Compound	Symmetry	Case	Method	Theoretical energy gap [eV]
Hg2Cd2Se3Te	Pm	-0.75% (100) biaxial strain	HSE06 hybrid DFT	0.3